First-principles data

Calculations on Si3Ge in the P-4m2 structure with phosphorus substituting for 4.17% of the silicon (1.5×10²¹ dopant atoms per cm³) (ordered alloy, periodic array of neutral dopants, site beside 4 Si, at the undoped r2SCAN lattice, site symmetry -42m, no spin-orbit coupling) with DFT (r2SCAN) (remark: the same calculation in HSE06 missed its lab check; another form is close in energy, and other methods may prefer it) yield a calculated change in the band gap on doping (between the host-like band edges) of 0.057 eV.
With one-shot HSE06 on r²SCAN+rVV10 orbitals and geometries, we obtain for a Pbcn Hf0.5Zr0.5O2 (100) slab in vacuum (6 cation layers) (indices for lattice parameters 4.9, 5.7 and 5.2 Å, cation planes alternately Hf and Zr, ε_biaxial = -3%, pristine surfaces) (remark: not checked against measurements) an energy of the equally strained crystal that it was cut from relative to the bulk monoclinic (P21/c) phase without strain of 130.5 meV per cation.